Calculated properties

| compound | symmetry | case | theory | remark | result |
|---|---|---|---|---|---|
| β-trisilicon tetranitride | P63/m, hexagonal | argon diffusing interstitially, q = 0 | r2SCAN meta-GGA | - | migration barrier (along [0 0 1]) 0.05 eV |
| zinc-blende aluminium arsenide | - | bromine diffusing interstitially, q = +1 | CCSD(T) embedded in RPA+ | not checked against measurements | migration barrier (in all three dimensions) 1.23 eV |
| diamond-cubic elemental silicon | - | diffusion of the B_Si-Vac_Si complex, q = 0, unpaired electrons: 1 | RPA+ on HSE06's orbitals | The program warned of gap_may_close and lost_moment; this method missed its lab check | migration barrier (in all three dimensions) 2.36 eV |
| zinc-blende ZnS | - | manganese diffusing interstitially, q = +2, unpaired electrons: 5 | HSE06 hybrid DFT | this method missed its lab check | migration barrier (in all three dimensions) 0.86 eV |
| ordered zinc-blende SiGe | - | tantalum diffusing interstitially, q = +1, unpaired electrons: 2 | RPA+ on HSE06's orbitals | - | migration barrier (in all three dimensions) 2.09 eV |
| ordered ferroelectric hafnium zirconate | Pc, monoclinic | tungsten diffusing interstitially, q = +2 | HSE06 hybrid DFT | - | migration barrier (along [0 0 1]) 3.04 eV |
| orthorhombic disilicon dinitride oxide | Cmc21, orthorhombic | nickel diffusing interstitially, q = 0 | r2SCAN meta-GGA | - | migration barrier (along [0 0 1]) 0.66 eV; upper bound on the migration barrier (within the (1 0 0) plane) 2.04 eV |
| SiC | F-43m | Ar migration by the interstitial mechanism, 3C, charge 0 | HSE06 hybrid DFT | - | migration barrier (in all three dimensions) 1.71 eV |
| corundum aluminum(III) oxide | - | silicon diffusing interstitially, q = +4 | RPA+ on r2SCAN's orbitals | r2SCAN's barrier changed by +0.51 eV from the smaller supercell to the larger, so it may not be converged in the cell's size; this method missed its lab check | migration barrier (in all three dimensions) 3.36 eV |
| polar orthorhombic hafnium(IV) oxide | - | manganese diffusing interstitially, q = 0, unpaired electrons: 1 | RPA+ on r2SCAN's orbitals | If the spin changes on the way, to 3 unpaired electrons, the barrier in r2SCAN could be as low as 1.61 eV; If the spin changes on the way, to 3 unpaired electrons, the barrier in HSE06 could be as low as 1.47 eV; this method missed its lab check | migration barrier (along [0 0 1]) 2.50 eV |
| Y2O3 | - | Mg migration by the vacancy mechanism, bixbyite, on Y's site, paired with a vacancy of Y, charge -4 | RPA+ on r2SCAN's orbitals | The guest and the vacancy have formal charges of one sign, so they may repel, and be kept together only by the definition; this method missed its lab check | migration barrier (in all three dimensions) 2.40 eV |
| zinc-blende ZnSe | - | carbon diffusing interstitially, q = +2 | HSE06 hybrid DFT | this method missed its lab check | migration barrier (in all three dimensions) 0.80 eV |
| GaN | - | Mo migration by the interstitial mechanism, wurtzite, charge +3, unpaired electrons: 3 | r2SCAN meta-GGA | If the spin changes on the way, to 1 unpaired electrons, the barrier in r2SCAN could be as low as 1.70 eV; If the spin changes on the way, to 1 unpaired electrons, the barrier in HSE06 could be as low as 1.93 eV; this method missed its lab check | migration barrier (within the (0 0 1) plane) 1.81 eV |
| anatase titanium(IV) oxide | I41/amd, tetragonal | fluorine diffusing interstitially, q = -1 | HSE06 hybrid DFT | - | migration barrier (in all three dimensions) 0.20 eV |
| wurtzite zinc monoxide | - | vanadium diffusing interstitially, q = +3, unpaired electrons: 2 | r2SCAN meta-GGA | In r2SCAN a form with the displaced host atom further from the guest, or the host further rearranged, lies up to 0.3 eV below the lowest compact form; this method missed its lab check | migration barrier (in all three dimensions) 1.16 eV |
| WSe2 | P63/mmc | Cl migration by the vacancy mechanism, bulk 2H, on Se's site, paired with a vacancy of Se, charge +1 | HSE06 hybrid DFT | - | migration barrier (within the (0 0 1) plane) 3.29 eV; top of the highest hop in which the guest moves 2.86 eV |